Cu$_{3}$MnNi$_{4}$ (#42)
functional: r2SCAN+rVV10
remark: doubtful: it includes the strain energy of another functional's geometry
mixing energy relative to NiCu and NiMn in the Pmmn structure: -124.1 meV per atom